Computed values

r2SCAN predicts that an O atom (bonded to 1 In and 2 Ga; to 2 In and 2 Ga without the defect; 2.80 Å from the defect) at an O vacancy with one H 2.9 Å away (charge -1; as H on metal; the missing O was bonded to 2 In and 2 Ga; the metals nearest to the vacant site are Zn at 0.9 Å, In at 2.2 Å, In at 2.4 Å, Ga at 2.6 Å and Zn at 3.4 Å) in amorphous In-Ga-Zn-O (In:Ga:Zn = 2:3:1) (remark: not checked against measurements; a learned potential made the glass; metals trap two of the electrons, and in HSE06 such forms are almost never as stable as charge +1; without the cell's charged background, about 0.2 eV higher per unit of positive charge; with the core hole its sign may differ) has an O 1s binding energy shift without final-state effects, relative to the O average in the defect-free film of -0.14 eV and an initial-state O 1s core-level shift (CLS) from the same atom's binding energy in the pristine structure of -0.12 eV.
rev-vdW-DF2 predicts that (CH₃)₂NNH₂ on Ru(0001) precovered with 1.3 ethylbenzene molecules per nm² (1.59 nm² cell, PhEt: ethylbenzene) (remark: this method missed its lab check on clean surfaces) has an adsorption energy E_ads (negative = bound) of -1.43 eV.
r²SCAN+rVV10 on rescaled rev-vdW-DF2 geometries gives Br_Ti defect at a depth of 4.6 Å in Si/Ti-terminated C54-TiSi₂(131) (indexed with a < b < c, Br off-site after relaxation) (remark: the same calculation in rev-vdW-DF2 missed its lab check on pure metals; a host atom moved far off its site; metastable, as a structure with a displaced host atom lies lower) a formation energy of substitutional Br on the Ti site relative to HBr(g) − 1/2 H₂(g) and Ti(s) of 5.80 eV.
HSE06 predicts that a Pb dopant on a Zr site in m-ZrO₂ (total magnetic moment 1 μB for q = +1 and 0 μB for q = 0) has a configuration coordinate displacement ΔQ for the +1/0 transition of 2.63 amu^½ Å and a largest atomic displacement between the +1 and 0 charge states of 0.25 Å.
r2SCAN gives an O atom (bonded to 3 In; 3.98 Å from the defect) at interstitial H (charge +1; as a hydroxyl; nearest metals In at 2.5 Å, In at 2.5 Å, Ga at 2.5 Å, Ga at 2.5 Å and In at 2.9 Å) in amorphous In-Ga-Zn oxide (In:Ga:Zn = 2:1:1) (remark: such values missed their lab check; a learned potential made the glass; the sign means little, as η is near 1) a ¹⁷O quadrupole coupling constant (C_Q) of -3.00 MHz and an electric-field-gradient (EFG) asymmetry η of 0.98.
TASK on r²SCAN geometries gives SnO2 (P42/mnm) with V on 4.17% of the Sn sites (1.1×10²¹ cm⁻³) (periodic array of neutral dopants, at the undoped r2SCAN lattice, no spin-orbit coupling) (remark: not checked against measurements; one dopant per cell can't show mixed charge states) a host-band free-carrier count per dopant of 0.00.
r2SCAN gives interstitial O at the Lomer edge dislocation in C [Fd-3m] (Burgers vector 1/2⟨110⟩, line along ⟨110⟩, glide plane (001), core structure: 5/7 ring, one defect per 10.1 Å of line) (remark: the crystal between the cell's cores is strongly sheared) a nearest-neighbor distance of O in bulk, q = 0 of 1.27 Å, a Löwdin partial charge of O in the bulk for the 0 charge state of -0.30 e and a relaxation volume Ω_rel in the bulk for charge state 0 of 10.0 Å^3.
LDA predicts that wurtzite GaN with Zn on 8.33% of the cation sites and Si on 8.33% of the cation sites ((0001) film at 0% biaxial strain, one quasi-random Ga40Zn4Si4N48 cell, uniform polarization reversal through the layered hexagonal structure) (remark: not checked against measurements) has a polarization reversal barrier of 547.8 meV per formula unit, an energy of the switched state referenced to the as-built state, dopants staying on the same sites of 0.6 meV per formula unit and a half of the polarisation reversal 2P_s along the c-axis of 138.1 μC/cm2.
rev-vdW-DF2 gives Ni(CO)₄/Cl-covered δ-Ni₂Si(100) (b < a < c, Ni-terminated, 3.8 Cl/nm²) (periodic surface cell of 1.05 square nanometres) (remark: the layer rearranges into a higher form than its reference, and a lower one may exist; it may split as it lands) a total net Bader charge summed over the adsorbate atoms of -0.26 e, an adsorption-induced work function change of -0.14 eV and a highest-frequency harmonic mode of the adsorbate of 2064 cm-1.
PBE0-D3(BJ)/SMD//B3LYP-D4 gives F⁻-induced Si–Ge bond scission in the SiGe model cluster Si(GeH₃)(SiH₃)(OH)-GeH₃ in water (3 additional explicit water molecules, 1 M etchant, associative mechanism) (remark: this method missed its lab check; the change with temperature is unreliable; ωB97M-V's barriers for Ge and SiGe are far above those from measured etch rates) a log10 of the pseudo-first-order Eyring rate constant per bond in s⁻¹ at 80 °C and 1 mol/L etchant of 3.7.
LAK on r²SCAN geometries predicts that an In atom (bonded to 6 O; 2.00 Å from the defect) at an O vacancy (charge +2; the missing O was bonded to 3 In and 1 Ga; nearest metals In at 2.0 Å, In at 2.0 Å, Ga at 2.2 Å, In at 2.6 Å and Ga at 3.7 Å) in a-InGaO (In:Ga = 3:1) (remark: such values missed their lab check, which had only other elements; a learned potential made the glass) has an indium-115 quadrupolar coupling C_Q of -183 MHz.
PBEsol gives wurtzite AlN with Sr on 12.5% of the cation sites and Hf on 12.5% of the cation sites (stress-free, one quasi-random Al36Sr6Hf6N48 cell, single domain) (remark: not checked against measurements) a stress-form piezoelectric constant (e33) of 1.45 C/m², a stress-form piezoelectric constant (e31) of -0.60 C/m², a stress-form piezoelectric constant (e15) of -0.35 C/m² and a thin-film piezoelectric stress constant e31,f (clamped) of -1.24 C/m².
LAK on r²SCAN geometries predicts that Si-substituted InAlP₂ (P-4m2, 3.12% of In atoms replaced, dopant density 3.4×10²⁰ cm⁻³) (atomically ordered alloy, neutral dopants on a regular lattice, r2SCAN cell of the dopant-free crystal, SOC off) (remark: not checked against measurements) has a ratio of doped to pristine band group velocity at the Fermi level, with supercell folding corrected for of 0.96, a Bloch spectral weight of the unfolded band at the Fermi level EF of 75 %, a projection of the band onto Si atoms at the Fermi surface of 8.1 % and a wavefunction weight of the undoped band on the replaced atom at kF of 1.3 %.
r2SCAN gives a Ga atom (neighbours O at 1.86, 1.89, 1.89 and 1.93 Å; H at 1.82 Å; nearest metal Zn at 2.87 Å; 1.82 Å from the defect) at an O vacancy with two H 3.6 and 3.9 Å away (charge +2; as one H on metal and a hydroxyl; the missing O was bonded to 1 In and 3 Zn; the metals nearest to the vacant site are Zn at 1.7 Å, Zn at 2.2 Å, Zn at 2.2 Å, In at 2.5 Å and Zn at 3.0 Å) in amorphous In-Ga-Zn-O (In:Ga:Zn = 2:1:3) (remark: not checked against measurements; a learned potential made the glass; without the cell's charged background, about 0.2 eV higher per unit of positive charge; with the core hole its sign may differ) a Ga 1s binding energy shift without final-state effects, relative to the Ga average in the defect-free film of 0.12 eV and an initial-state Ga 1s core-level shift (CLS) from the same atom's binding energy in the pristine structure of 0.04 eV.
transition-state theory with Eckart tunneling on PW6B95-D3(BJ)//ωB97X-D3(BJ) gives the homogeneous gas-phase protolytic reaction between Ti(CH₃)Cl₃ and CH₃OH producing Ti(CH₃O)Cl₃ and CH₄ (remark: the same calculation in ωB97M-V missed its lab check on rates) a log₁₀[k∞(100 °C)/(cm³ molec⁻¹ s⁻¹)] of -19.3, a log₁₀[k∞(200 °C)/(cm³ molec⁻¹ s⁻¹)] of -18.4, a log₁₀[k∞(300 °C)/(cm³ molec⁻¹ s⁻¹)] of -17.8 and a log₁₀[k∞(400 °C)/(cm³ molec⁻¹ s⁻¹)] of -17.3.
optB86b-vdW on r²SCAN geometries gives Ir diffusion by exchange with a vacancy in NbB₂ [No. 191] (occupying the Nb lattice site, associated with a missing Nb atom) (remark: not checked against measurements; an upper bound; activation energies built on it missed their lab check) a migration barrier within the (001) plane of 4.51 eV, an upper-bound activation energy for migration in three dimensions of 7.65 eV and an energy of the highest solute–vacancy exchange transition state above the lowest-energy solute–vacancy pair of 1.50 eV.